Calculations on triclinic ScB$_{2}$CO$_{6}$ in P1 with r2SCAN yield an E$_{form}$ of -2.46 eV atom⁻¹.
With r2SCAN, we obtain for BeB2C2 in Imm2 an E$_{form}$ of -0.10 eV atom⁻¹.
Calculations on La2MgRuO6 in P21/c with r2SCAN yield an E$_{form}$ of -2.88 eV atom⁻¹.
Calculations on monoclinic Ca$_{4}$Co$_{4}$O$_{9}$ in P2/m with r2SCAN+U yield an E$_{form}$ of -2.09 eV atom⁻¹.
With r2SCAN+rVV10, we obtain for TlPO3 in Pnma an E$_{form}$ of -2.00 eV atom⁻¹.
Calculations on monoclinic Sc$_{3}$RuC$_{4}$ in C2/m with PBE yield an E$_{form}$ of -0.48 eV atom⁻¹.
Calculations on tetragonal K$_{3}$Mn$_{4}$F$_{13}$ in I4/mmm with r2SCAN yield an E$_{form}$ of -2.92 eV atom⁻¹.
Calculations on trigonal Ca$_{3}$Pt$_{2}$Zn$_{2}$P$_{4}$ in P-3m1 with r2SCAN yield an E$_{form}$ of -1.07 eV atom⁻¹.
Calculations on tetragonal PtZnGa in I4/mmm with r2SCAN yield an E$_{form}$ of -0.56 eV atom⁻¹.
With r2SCAN, we obtain for monoclinic Rb$_{3}$Cu$_{3}$Co$_{2}$S$_{6}$ in C2 an E$_{form}$ of -0.76 eV atom⁻¹.
With r2SCAN+rVV10, we obtain for monoclinic Pd$_{2}$IBrCl$_{2}$ in Pc an E$_{form}$ of -0.50 eV atom⁻¹.
With r2SCAN+U, we obtain for tetragonal RbCo$_{2}$F$_{6}$ in P4$_{2}$/mmc an E$_{form}$ of -2.42 eV atom⁻¹.
Calculations on tetragonal HfNi$_{4}$Al$_{8}$ in I4/mmm with r2SCAN yield an E$_{form}$ of -0.58 eV atom⁻¹.
With r2SCAN, we obtain for orthorhombic RaBa$_{2}$AsAt$_{3}$ in Pmmm an E$_{form}$ of -1.67 eV atom⁻¹.
With PBE, we obtain for tetragonal Ba$_{2}$CuNiO$_{4}$ in I-42m an E$_{form}$ of -1.60 eV atom⁻¹.
With r2SCAN, we obtain for monoclinic PdSeO$_{4}$ (palladium selenate) in C2/c an E$_{form}$ of -0.55 eV atom⁻¹.
Calculations on cristobalite-like germanium diselenide in I-42d with HSEsol yield an E$_{form}$ of -0.30 eV atom⁻¹. When GeSe2 (phase not stated) is measured, the formation enthalpy is -93.2 kJ/mol (298.15 K).
Calculations on rhombohedral MnRuCl$_{6}$ in R3 with r2SCAN+U+rVV10 yield an E$_{form}$ of -1.05 eV atom⁻¹.
Calculations on K3NaFeCl6 in C2/m with r2SCAN+U+rVV10 yield an E$_{form}$ of -1.83 eV atom⁻¹.
Calculations on hexagonal KRh$_{6}$Ge$_{4}$ in P-6m2 with r2SCAN yield an E$_{form}$ of -0.48 eV atom⁻¹.
Calculations on orthorhombic CsAgMgI$_{4}$ in I222 with r2SCAN+rVV10 yield an E$_{form}$ of -1.10 eV atom⁻¹.
Calculations on orthorhombic Ta$_{7}$Ni$_{6}$Os$_{3}$B$_{2}$ in Amm2 with PBE yield an E$_{form}$ of -0.41 eV atom⁻¹.
With r2SCAN, we obtain for cubic Cs$_{2}$Sn$_{2}$Te$_{3}$ in I2$_{1}$3 an E$_{form}$ of -0.69 eV atom⁻¹.
With r2SCAN+rVV10, we obtain for tetragonal LaFe$_{2}$P$_{2}$ in I4/mmm an E$_{form}$ of -0.93 eV atom⁻¹.
With r2SCAN, we obtain for tetragonal NaCu$_{2}$SbS$_{4}$ in I-42m an E$_{form}$ of -0.49 eV atom⁻¹.
Calculations on trigonal HfTeS in P3m1 with r2SCAN+rVV10 yield an E$_{form}$ of -1.37 eV atom⁻¹.
With vdW-DF-cx, we obtain for tetragonal NaCu$_{2}$TaSe$_{4}$ in I-42m an E$_{form}$ of -0.52 eV atom⁻¹.
With r2SCAN, we obtain for LaTh2O4N in Cm an E$_{form}$ of -3.46 eV atom⁻¹.
Calculations on MnNi6BeTe in Amm2 with r2SCAN+rVV10 yield an E$_{form}$ of -0.18 eV atom⁻¹.
Calculations on Rb3ScF6 in Fm-3m with PBE0 yield an E$_{form}$ of -3.41 eV atom⁻¹.
With r2SCAN, we obtain for orthorhombic CdPt$_{3}$O$_{6}$ in Cmmm an E$_{form}$ of -0.84 eV atom⁻¹.
Calculations on monoclinic Ca$_{2}$Ir$_{2}$Si in C2/c with PBE yield an E$_{form}$ of -0.72 eV atom⁻¹.